First-principles data

B3LYP-D4/C-PCM with 12 explicit outer waters gives aqueous [MoO3(C2H5O2)]⁻ (trigonal bipyramidal, singlet, ligand bound by 1 alcohol O and 1 alcohol OH, protonated at coordinated alcohol O; ligand, in any protonation state: ethylene glycol) a mean bond length from Mo to the ligand's alcohol O of 1.932 Å, a mean bond length from Mo to the ligand's alcohol OH of 2.558 Å, a mean bond length from Mo to oxo of 1.744 Å, a number of hydrogen bonds donated to the outer waters of 1 and a number of hydrogen bonds accepted from the outer waters of 7.
B3LYP-D4/C-PCM with 12 explicit outer waters gives the aqueous species MoO2(C3H4O3)(OH)(H2O)⁻ (octahedral, singlet, ligand bound by 1 alcohol O and 1 carboxyl O; ligand, in any protonation state: L-lactate) a mean bond length from Mo to the ligand's alcohol O of 1.929 Å, a mean bond length from Mo to the ligand's carboxyl O of 2.150 Å, a mean bond length from Mo to oxo of 1.731 Å, a mean bond length from Mo to hydroxide of 1.907 Å, a mean bond length from Mo to water of 2.515 Å and a number of hydrogen bonds donated to the outer waters of 3.